Computed values

intermetallic Hf2CrMn3 in R-3m, #166, +1.5% uniaxial strain parallel to [1-100] | r²SCAN (remark: doubtful) | V/N: 16 Å^3/atom